Computed values

OSG (SiCOH) with one methyl group per Si atom (modeled as Si22C22O33H66), reaction Si-CH3 + HF → Si-F + CH4 of one molecule with one Si-CH3 bond, at one 1.84 Å bond picked as typical, with the attacked Si bonded to 3 O and 1 C, and the leaving C to 3 H and 1 Si at angles of 109°, 111° and 113° to the bond, in the product; r²SCAN+rVV10 (remark: the glass is a bond-switching model); distance from the attacked Si to the molecule's F 1.59 Å
hydrogenated a-SiCN containing 39 atom % H (Si36N22C28H54 supercell), reaction Si-CH3 + HF → Si-F + CH4 of one molecule with one Si-CH3 bond, at one 1.85 Å bond picked for a low product, with the attacked Si bonded to 2 N and 2 C, and the leaving C to 3 H and 1 Si at angles of 108°, 110° and 114° to the bond, in the product; r²SCAN+rVV10 (remark: the glass is a bond-switching model); distance from the attacked Si to the molecule's F 1.62 Å
hydrogenated a-SiCN containing 21 atom % H (Si46N32C26H28 supercell), reaction Si-H + HF → Si-F + H2 of one molecule with one Si-H bond, at one 1.49 Å bond picked for a low transition state, with the attacked Si bonded to 1 H, 1 N and 2 C, and the leaving H to 1 Si, in the product; r²SCAN+rVV10 (remark: the glass is a bond-switching model; other bonds change too); distance from the attacked Si to the molecule's F 1.70 Å